First-principles data

Mg diffusion in the Cu bulk | RPBE (remark: the same calculation in r2SCAN missed its lab check) | activation enthalpy of diffusion, including any defect formation enthalpy: 1.55 eV
bulk diffusion of Ti in fcc Ir | PBEsol (remark: the same calculation in r2SCAN missed its lab check) | activation enthalpy of diffusion, including any defect formation enthalpy: 4.80 eV
bulk diffusion of Cu in fcc Rh | RPBE (remark: the same calculation in r2SCAN missed its lab check) | activation enthalpy of diffusion, including any defect formation enthalpy: 3.21 eV
volume diffusion of H in BCC W | PBEsol (remark: the same calculation in r2SCAN missed its lab check) | activation enthalpy of diffusion, including any defect formation enthalpy: 0.21 eV
boundary diffusion of Cl along the Σ13 (510)[001] symmetric tilt GB in body-centered cubic Mo | PBEsol (remark: the same calculation in r2SCAN missed its lab check; may depend on the cell's width) | [1-50] diffusion activation energy, migration plus any defect formation: 3.12 eV | change in diffusion activation energy from bulk to boundary (direction of lowest activation energy): -1.91 eV | ΔQ + E_seg for the direction of lowest activation energy, with ΔQ = Qgb − Q_bulk: -4.15 eV
Ni grain-boundary diffusion in the (10-12)[1-210] symmetric tilt GB of HCP Ru | PBEsol (remark: the same calculation in r2SCAN missed its lab check) | [1-210] diffusion activation energy, migration plus any defect formation: 4.15 eV | [10-1-1] diffusion activation energy, migration plus any defect formation: 4.30 eV